compound, symmetry, system, functional, result
Sc₂MgSe₄, I-42m, on the lattice of MgAl2Se4, DFT (LDA), minimum optical phonon frequency ω_min at the Γ point (imaginary modes negative) 42.17 cm⁻¹; mean electronic dielectric constant ε∞ 6.904; isotropically averaged refractive index n(λ → ∞) 2.627; signed birefringence (nε − nω) -0.038
Ta2Si3C5, P3m1, -1.5% uniaxial strain along [0001], SevenNet-l3i5 (machine-learned potential), minimum optical phonon frequency ω_min at the Γ point (imaginary modes negative) 49.64 cm⁻¹